Calculations on electron transport in LuCuSn in #186 with r2SCAN + spin-orbit coupling (remark: The undoped crystal's own electrons and holes change the coefficient by 10 μV/K or more up to 10²¹ per cm³ at 300 K, up to 10²¹ at 600 K and up to 10²¹ at 900 K, and the second set's often at heavier doping and lower temperature too. Those values hang on the overlap, and on giving electrons and holes the same relaxation time. r2SCAN can close a real gap. HSE06 gives these bands no gap) yield a Seebeck coefficient at 900 K and a carrier concentration of 1e+18 cm⁻³ of -29 μV/K, a Seebeck coefficient at 900 K and a carrier concentration of 1e+19 cm⁻³ of -29 μV/K, a Seebeck coefficient at 900 K and a carrier concentration of 1e+20 cm⁻³ of -30 μV/K and a Seebeck coefficient at 900 K and a carrier concentration of 1e+21 cm⁻³ of -31 μV/K. With r2SCAN + spin-orbit coupling, we obtain for electron transport in CaAu₂F₁₂ in #5 (remark: The electrons are so heavy that they may hop rather than move in bands, which the calculation assumes) a Seebeck coefficient at 900 K and a carrier concentration of 1e+18 cm⁻³ of -840 μV/K, a Seebeck coefficient at 900 K and a carrier concentration of 1e+19 cm⁻³ of -642 μV/K, a Seebeck coefficient at 900 K and a carrier concentration of 1e+20 cm⁻³ of -444 μV/K and a Seebeck coefficient at 900 K and a carrier concentration of 1e+21 cm⁻³ of -244 μV/K. Calculations on electron transport in RbCd(CO₃)F in #187 with HSE06 + spin-orbit coupling yield a Seebeck coefficient at 900 K and a carrier concentration of 1e+18 cm⁻³ of -530 μV/K, a Seebeck coefficient at 900 K and a carrier concentration of 1e+19 cm⁻³ of -333 μV/K and a Seebeck coefficient at 900 K and a carrier concentration of 1e+20 cm⁻³ of -152 μV/K. Calculations on electron transport in Sr₆YAl(BO₃)₆ in #148 with r2SCAN + spin-orbit coupling yield a Seebeck coefficient at 900 K and a carrier concentration of 1e+18 cm⁻³ of -556 μV/K, a Seebeck coefficient at 900 K and a carrier concentration of 1e+19 cm⁻³ of -359 μV/K, a Seebeck coefficient at 900 K and a carrier concentration of 1e+20 cm⁻³ of -175 μV/K and a Seebeck coefficient at 900 K and a carrier concentration of 1e+21 cm⁻³ of -51 μV/K. Calculations on holes in Ba₂Zn₃As₂O₂ in #139 with r2SCAN + spin-orbit coupling (remark: The undoped crystal's own electrons and holes change the coefficient by 10 μV/K or more up to 10¹⁸ per cm³ at 600 K and up to 10¹⁹ at 900 K, and the second set's often at heavier doping and lower temperature too. Those values, of which some even have their sign reversed, hang on the gap, and on giving electrons and holes the same relaxation time. r2SCAN usually makes a gap too narrow. HSE06 gives these bands a gap of 0.96 eV) yield a Seebeck coefficient at 900 K and a carrier concentration of 1e+18 cm⁻³ of -75 μV/K, a Seebeck coefficient at 900 K and a carrier concentration of 1e+19 cm⁻³ of 366 μV/K, a Seebeck coefficient at 900 K and a carrier concentration of 1e+20 cm⁻³ of 257 μV/K and a Seebeck coefficient at 900 K and a carrier concentration of 1e+21 cm⁻³ of 101 μV/K. Calculations on electron transport in HfGa₂ in #141 with HSE06 + spin-orbit coupling yield a Seebeck coefficient at 900 K and a carrier concentration of 1e+18 cm⁻³ of 12 μV/K, a Seebeck coefficient at 900 K and a carrier concentration of 1e+19 cm⁻³ of 12 μV/K, a Seebeck coefficient at 900 K and a carrier concentration of 1e+20 cm⁻³ of 12 μV/K and a Seebeck coefficient at 900 K and a carrier concentration of 1e+21 cm⁻³ of 15 μV/K. With HSE06 + spin-orbit coupling, we obtain for holes in WSeS in #164 a Seebeck coefficient at 900 K and a carrier concentration of 1e+18 cm⁻³ of 458 μV/K, a Seebeck coefficient at 900 K and a carrier concentration of 1e+19 cm⁻³ of 394 μV/K, a Seebeck coefficient at 900 K and a carrier concentration of 1e+20 cm⁻³ of 206 μV/K and a Seebeck coefficient at 900 K and a carrier concentration of 1e+21 cm⁻³ of 75 μV/K. With HSE06 + spin-orbit coupling, we obtain for holes in melilite-type Y₂Be₂GeO₇ a Seebeck coefficient at 900 K and a carrier concentration of 1e+18 cm⁻³ of 872 μV/K, a Seebeck coefficient at 900 K and a carrier concentration of 1e+19 cm⁻³ of 674 μV/K, a Seebeck coefficient at 900 K and a carrier concentration of 1e+20 cm⁻³ of 476 μV/K and a Seebeck coefficient at 900 K and a carrier concentration of 1e+21 cm⁻³ of 277 μV/K. Calculations on electron transport in Se in #20 with HSE06 + spin-orbit coupling yield a Seebeck coefficient at 900 K and a carrier concentration of 1e+18 cm⁻³ of -762 μV/K, a Seebeck coefficient at 900 K and a carrier concentration of 1e+19 cm⁻³ of -564 μV/K, a Seebeck coefficient at 900 K and a carrier concentration of 1e+20 cm⁻³ of -369 μV/K and a Seebeck coefficient at 900 K and a carrier concentration of 1e+21 cm⁻³ of -187 μV/K. Calculations on electron transport in Rb₂Zn₃S₄ in #72 with r2SCAN + spin-orbit coupling yield a Seebeck coefficient at 900 K and a carrier concentration of 1e+18 cm⁻³ of -473 μV/K, a Seebeck coefficient at 900 K and a carrier concentration of 1e+19 cm⁻³ of -278 μV/K and a Seebeck coefficient at 900 K and a carrier concentration of 1e+20 cm⁻³ of -114 μV/K. Calculations on electron transport in ordered MgTe₀.₂₅Se₀.₇₅ in #160 with HSE06 + spin-orbit coupling yield a Seebeck coefficient at 900 K and a carrier concentration of 1e+18 cm⁻³ of -438 μV/K, a Seebeck coefficient at 900 K and a carrier concentration of 1e+19 cm⁻³ of -246 μV/K and a Seebeck coefficient at 900 K and a carrier concentration of 1e+20 cm⁻³ of -94 μV/K. Calculations on electron transport in rock salt KCl in #225 with r2SCAN + spin-orbit coupling yield a Seebeck coefficient at 900 K and a carrier concentration of 1e+18 cm⁻³ of -534 μV/K, a Seebeck coefficient at 900 K and a carrier concentration of 1e+19 cm⁻³ of -337 μV/K and a Seebeck coefficient at 900 K and a carrier concentration of 1e+20 cm⁻³ of -155 μV/K. With r2SCAN + spin-orbit coupling, we obtain for electron transport in Ca₃WO₆ in #12 a Seebeck coefficient at 900 K and a carrier concentration of 1e+18 cm⁻³ of -763 μV/K, a Seebeck coefficient at 900 K and a carrier concentration of 1e+19 cm⁻³ of -565 μV/K, a Seebeck coefficient at 900 K and a carrier concentration of 1e+20 cm⁻³ of -367 μV/K and a Seebeck coefficient at 900 K and a carrier concentration of 1e+21 cm⁻³ of -176 μV/K. With HSE06 + spin-orbit coupling, we obtain for holes in ordered HgTe₀.₇₅Se₀.₂₅ in #31 a Seebeck coefficient at 900 K and a carrier concentration of 1e+18 cm⁻³ of -67 μV/K, a Seebeck coefficient at 900 K and a carrier concentration of 1e+19 cm⁻³ of -18 μV/K, a Seebeck coefficient at 900 K and a carrier concentration of 1e+20 cm⁻³ of 168 μV/K and a Seebeck coefficient at 900 K and a carrier concentration of 1e+21 cm⁻³ of 69 μV/K. Calculations on electron transport in NH₄NaPO₃F·H₂O in #7 with r2SCAN + spin-orbit coupling yield a Seebeck coefficient at 900 K and a carrier concentration of 1e+18 cm⁻³ of -553 μV/K, a Seebeck coefficient at 900 K and a carrier concentration of 1e+19 cm⁻³ of -356 μV/K and a Seebeck coefficient at 900 K and a carrier concentration of 1e+20 cm⁻³ of -171 μV/K. Calculations on electron transport in LaCuW₂O₈ in #2 with HSE06 + spin-orbit coupling yield a Seebeck coefficient at 900 K and a carrier concentration of 1e+18 cm⁻³ of -757 μV/K, a Seebeck coefficient at 900 K and a carrier concentration of 1e+19 cm⁻³ of -559 μV/K, a Seebeck coefficient at 900 K and a carrier concentration of 1e+20 cm⁻³ of -360 μV/K and a Seebeck coefficient at 900 K and a carrier concentration of 1e+21 cm⁻³ of -155 μV/K. With HSE06 + spin-orbit coupling, we obtain for electron transport in NaZnZr₂F₁₁ in #12 (remark: The electrons are so heavy that they may hop rather than move in bands, which the calculation assumes) a Seebeck coefficient at 900 K and a carrier concentration of 1e+18 cm⁻³ of -802 μV/K, a Seebeck coefficient at 900 K and a carrier concentration of 1e+19 cm⁻³ of -604 μV/K, a Seebeck coefficient at 900 K and a carrier concentration of 1e+20 cm⁻³ of -405 μV/K and a Seebeck coefficient at 900 K and a carrier concentration of 1e+21 cm⁻³ of -199 μV/K. With r2SCAN + spin-orbit coupling, we obtain for electron transport in Ca₄P₂Te in #122 a Seebeck coefficient at 900 K and a carrier concentration of 1e+18 cm⁻³ of -828 μV/K, a Seebeck coefficient at 900 K and a carrier concentration of 1e+19 cm⁻³ of -629 μV/K, a Seebeck coefficient at 900 K and a carrier concentration of 1e+20 cm⁻³ of -431 μV/K and a Seebeck coefficient at 900 K and a carrier concentration of 1e+21 cm⁻³ of -236 μV/K. Calculations on electron transport in BaAg₂GeSe₂S₂ in #5 with r2SCAN + spin-orbit coupling (remark: The undoped crystal's own electrons and holes change the coefficient by 10 μV/K or more up to 10¹⁸ per cm³ at 900 K, and the second set's often at heavier doping and lower temperature too. Those values hang on the gap, and on giving electrons and holes the same relaxation time. r2SCAN usually makes a gap too narrow. HSE06 gives these bands a gap of 1.29 eV) yield a Seebeck coefficient at 900 K and a carrier concentration of 1e+18 cm⁻³ of -448 μV/K, a Seebeck coefficient at 900 K and a carrier concentration of 1e+19 cm⁻³ of -382 μV/K, a Seebeck coefficient at 900 K and a carrier concentration of 1e+20 cm⁻³ of -199 μV/K and a Seebeck coefficient at 900 K and a carrier concentration of 1e+21 cm⁻³ of -78 μV/K. With r2SCAN + spin-orbit coupling, we obtain for electron transport in NaZnSiO₃(OH) in #19 a Seebeck coefficient at 900 K and a carrier concentration of 1e+18 cm⁻³ of -535 μV/K, a Seebeck coefficient at 900 K and a carrier concentration of 1e+19 cm⁻³ of -339 μV/K and a Seebeck coefficient at 900 K and a carrier concentration of 1e+20 cm⁻³ of -157 μV/K. With r2SCAN + spin-orbit coupling, we obtain for electron transport in BaZrO₃ in #74 a Seebeck coefficient at 900 K and a carrier concentration of 1e+18 cm⁻³ of -698 μV/K, a Seebeck coefficient at 900 K and a carrier concentration of 1e+19 cm⁻³ of -500 μV/K, a Seebeck coefficient at 900 K and a carrier concentration of 1e+20 cm⁻³ of -306 μV/K and a Seebeck coefficient at 900 K and a carrier concentration of 1e+21 cm⁻³ of -136 μV/K. Calculations on electrons in YBiO4 in C2/c with r2SCAN + spin-orbit coupling yield a Seebeck coefficient at 900 K and a carrier concentration of 1e+18 cm⁻³ of -518 μV/K, a Seebeck coefficient at 900 K and a carrier concentration of 1e+19 cm⁻³ of -324 μV/K and a Seebeck coefficient at 900 K and a carrier concentration of 1e+20 cm⁻³ of -148 μV/K. Calculations on electron transport in Ba₃SrTa₂O₉ in #194 with r2SCAN + spin-orbit coupling yield a Seebeck coefficient at 900 K and a carrier concentration of 1e+18 cm⁻³ of -770 μV/K, a Seebeck coefficient at 900 K and a carrier concentration of 1e+19 cm⁻³ of -572 μV/K, a Seebeck coefficient at 900 K and a carrier concentration of 1e+20 cm⁻³ of -374 μV/K and a Seebeck coefficient at 900 K and a carrier concentration of 1e+21 cm⁻³ of -182 μV/K. Calculations on holes in CdIn₄P₄Se in #160 with r2SCAN + spin-orbit coupling (remark: The undoped crystal's own electrons and holes change the coefficient by 10 μV/K or more up to 10¹⁸ per cm³ at 900 K, and the second set's often at heavier doping and lower temperature too. Those values hang on the gap, and on giving electrons and holes the same relaxation time. r2SCAN usually makes a gap too narrow. HSE06 gives these bands a gap of 1.24 eV) yield a Seebeck coefficient at 900 K and a carrier concentration of 1e+18 cm⁻³ of 589 μV/K, a Seebeck coefficient at 900 K and a carrier concentration of 1e+19 cm⁻³ of 454 μV/K, a Seebeck coefficient at 900 K and a carrier concentration of 1e+20 cm⁻³ of 265 μV/K and a Seebeck coefficient at 900 K and a carrier concentration of 1e+21 cm⁻³ of 110 μV/K.